Computed values

Sb4S2SeTe3 (Cm), atomically thin sheet, 3-layer-thick film; rVV10 (remark: doubtful); electron work function: 6.1 eV
TaScBa2O6 (P4/mmm); r2SCAN meta-GGA; lattice parameter a: 5.846 angstrom; unit cell dimension c: 4.102 angstrom